First-principles data

[DFT (r2SCAN)] YNi2Si (Pnma): mean atomic volume = 15 Å3/atom